## S_Ru substitutional defect at the coincidence interface between RuAl(110) and O-terminated SiO2(0001) (α-quartz), one solute atom per 1.26 nm², matched at 10:6 surface cells, rotated by 0°, SiO2 strained by 1.1% and -1%
r²SCAN results
remark: not checked against measurements; an idealized interface, with no sites tried inside the SiO2; the partner has distorted; may not be fully relaxed; the host has moments that may be an artifact; the interface was relaxed in a higher electronic state; the conductor would break within itself first; the fracture surfaces are metastable; the bare oxygen-rich face may have a lower form
free surface segregation energy, bulk RuAl substitutional site → RuAl fracture surface (negative when surface-bound): -3.48 eV

## hydroxylated α-Al2O3(0001) slab bearing 15.3 bridging OH per square nanometer of surface, band of the rock of CH2 bonded to C and Ru (mixed with the twist of CH2 bonded to C and Ru; the 2nd highest in wavenumber of 3 such; one mode per cell) at the reacting site after the step Ru(dmbd)(CO)3 → Ru(dmbd)(CO)2* + CO (dmbd = 2,3-dimethylbutadiene), 1.4 nm² cell
rev-vdW-DF2 results
remark: not checked against measurements; the product may have lower forms
integrated IR absorption intensity per cell, polarised along the surface normal: 0.0 km/mol

## CO/Si(111):OH, with each top-layer Si bonded to a single OH, coverage 0.87 per nm², intact
ωB97M-V//r2SCAN+rVV10 results
remark: not checked against measurements; an idealized termination
adsorption energy, negative when adsorption is favourable: -0.21 eV

## an extra H atom in amorphous Ta50Si20N30, mean over cells, most stable site half filled in equilibrium with ideal H2 gas
PBEsol on rescaled r2SCAN geometries results
remark: not checked against measurements; a learned potential made the glass
common logarithm of the gas pressure p (bar) at 25 °C: -2.8
common logarithm of the gas pressure p (bar) at 100 °C: -0.8
common logarithm of the gas pressure p (bar) at 400 °C: 2.7